Simulation summary

| Crystal | Case | Theory | Remark | s-like net spin within the atom's PAW radius [electrons] | l = 1 projected spin population in the atom's PAW augmentation sphere [electrons] |
|---|---|---|---|---|---|
| amorphous InGaZnO4 cooled from the melt at 3 K/ps | O atom (neighbours Ga at 1.85 Å (which has 4 O), Zn at 1.96 Å (3 O), Zn at 1.99 Å (5 O); 2.73 Å from the defect) at an O vacancy (charge +1; the missing O was bonded to 1 In, 1 Ga and 1 Zn; nearest metals In at 1.8 Å, Ga at 2.2 Å, Zn at 2.2 Å, Zn at 2.8 Å and Ga at 3.0 Å) | HSE06 on r²SCAN geometries | a learned potential made the glass; it may ionize in a larger cell; this form is never the stable one in HSE06 | 0.010 | 0.042 |